Computed values

Formula & Symmetry & System & Method & Remark & Principal ¹⁷O hyperfine value (smallest in size) [MHz] & Principal ¹⁷O hyperfine value (middle in size) [MHz] & Principal ¹⁷O hyperfine value (largest in size) [MHz] & Core-polarization part of the isotropic ¹⁷O hyperfine coupling [MHz] \\
\hline
HfZrO4 (hafnium zirconium oxide) & Pc, #7 & defect pair of substitutional Si on the Hf site and substitutional Al on the Zr site, polar orthorhombic phase, Hf and Zr in alternate (001) planes, charge 0, spin 1/2, about C1 symmetry, nucleus: O with 1 Si at 1.86 Å, 1 Hf at 2.10 Å and 1 Zr at 2.25 Å, 2.23 Å from the atom with the most spin & HSE06 & a lower, rearranged state exists & -9.58 & -10.3 & -129 & 33.6 \\